Simulation summary

baddeleyite (ZrO2), F_{O}–Sc_{Zr} center, charge +1, spin 1/2, on the O site with 3 Zr at a mean 2.09 Å, about C1 symmetry, nucleus: F with 2 Zr at 2.18 to 2.29 Å and 1 Sc at 2.19 Å, part of the defect, 2.79 Å from the atom with the most spin; HSE (remark: in a test radical the isotropic part was over 25% off the all-electron value); principal ¹⁹F hyperfine value (smallest in size) -0.69 MHz; principal ¹⁹F hyperfine value (middle in size) -1.25 MHz; principal ¹⁹F hyperfine value (largest in size) 43.4 MHz; core-polarization part of the isotropic ¹⁹F hyperfine coupling -8.62 MHz